MACE-MPA-0+D3(BJ) (machine-learned potential) predicts that chalcopyrite CuInSe2 [I-42d] (-3% uniaxial strain along [001]) has a lowest zone-centre optic mode frequency (negative when imaginary) of 51.36 cm-1.
rigid-ion Morse (force field) gives MgZnO2 [R-3m] (-0.5% biaxial strain in the (0001) plane) a lowest zone-centre optic mode frequency (negative when imaginary) of 199.6 cm-1.
MACE-MPA-0 (machine-learned potential) gives Sn2HfNbO6 [Fm-3m] a lowest zone-centre optic mode frequency (negative when imaginary) of -136.9 cm-1.
PET-MAD-S 1.6 (machine-learned potential) gives Y2Sc2Al3N7 [R-3m] a lowest zone-centre optic mode frequency (negative when imaginary) of 78.19 cm-1.
rev-vdW-DF2 predicts that a sheet of SnS2 (tin(IV) sulfide) has a lowest zone-centre optic mode frequency (negative when imaginary) of 182.8 cm-1.
PET-OMat-S (machine-learned potential) gives NiAs-type chromium antimonide a lowest zone-centre optic mode frequency (negative when imaginary) of 130.8 cm-1.
DFT (PBEsol) predicts that InGaN2 [P3m1] (+0.75% uniaxial strain along [1-100]) has a lowest zone-centre optic mode frequency (negative when imaginary) of 105.6 cm-1.
PBE+D3(BJ) predicts that trigonal tellurium has a lowest zone-centre optic mode frequency (negative when imaginary) of 80.31 cm-1.
GFN1-xTB (tight binding) predicts that ZrTi3O8 [Cmmm] has a lowest zone-centre optic mode frequency (negative when imaginary) of -180.9 cm-1.
LAK predicts that half-Heusler HfNiPb has a lowest zone-centre optic mode frequency (negative when imaginary) of 135.5 cm-1.
MACE-MPA-0+D3(BJ) (machine-learned potential) gives InAl3O6 [Cm] a lowest zone-centre optic mode frequency (negative when imaginary) of 81.06 cm-1.
SevenNet-l3i5 (machine-learned potential) predicts that ScAlO3 (scandium aluminate) [I4/mcm] has a lowest zone-centre optic mode frequency (negative when imaginary) of -293.7 cm-1.
In experiments on BaZrO3 (Pm-3m), the electronic permittivity is 4. DFT (PBE) gives cubic perovskite BZO (started as P4mm) a lowest zone-centre optic mode frequency (negative when imaginary) of 98.40 cm-1, a one-third of the trace of the high-frequency dielectric tensor of 4.877, a n_avg (long-wavelength limit, mean over directions) of 2.208 and a Δn (ne − no) of 0.000.
DFT-LDA predicts that Zn2NCl [P3m1] (+2% biaxial strain in the (0001) plane, other dimensions held) has a lowest zone-centre optic mode frequency (negative when imaginary) of 77.84 cm-1.
DFT (PBEsol) predicts that Föppl-structure lithium peroxide (-1.5% biaxial strain in the (0001) plane) has a lowest zone-centre optic mode frequency (negative when imaginary) of 136.5 cm-1, a one-third of the trace of the high-frequency dielectric tensor of 3.225, a n_avg (long-wavelength limit, mean over directions) of 1.796 and a Δn (ne − no) of 0.347.
PET-OMAD-S (machine-learned potential) gives ZnSiN2 [P3m1] a lowest zone-centre optic mode frequency (negative when imaginary) of 173.2 cm-1.
SevenNet-l3i5 (machine-learned potential) gives IrCo3GeSi3 [R3] (at 1.5 GPa) a lowest zone-centre optic mode frequency (negative when imaginary) of 90.77 cm-1.
When unstrained Si3N4 (amorphous) is measured, the electronic permittivity is 4.2. DFT (PBE) predicts that willemite-II silicon nitride [I-43d] (-3% biaxial strain in the (111) plane) has a lowest zone-centre optic mode frequency (negative when imaginary) of 267.5 cm-1 and a one-third of the trace of the high-frequency dielectric tensor of 4.652.
DFT (PBEsol) gives hexagonal-diamond Ge [P63/mmc] (+3.6% biaxial strain in the (10-10) plane, other dimensions held) a lowest zone-centre optic mode frequency (negative when imaginary) of 55.12 cm-1.
DFT (PBE) predicts that PdIn [Pm-3m] (+3% biaxial strain in the (001) plane) has a lowest zone-centre optic mode frequency (negative when imaginary) of 117.0 cm-1.
MACE-MPA-0 (machine-learned potential) gives BaPbZr2O6 [I-42m] a lowest zone-centre optic mode frequency (negative when imaginary) of -67.77 cm-1.
DFT-LDA gives CdZnSeTe [P3m1] (+1% biaxial strain in the (0001) plane) a lowest zone-centre optic mode frequency (negative when imaginary) of 33.71 cm-1.
DFT (PBEsol) predicts that a sheet of WSe2 (tungsten diselenide) (+4% biaxial strain in its plane) has a lowest zone-centre optic mode frequency (negative when imaginary) of 168.4 cm-1.
DFT (PBE) gives SrZrN2 [R-3m] a lowest zone-centre optic mode frequency (negative when imaginary) of 62.51 cm-1.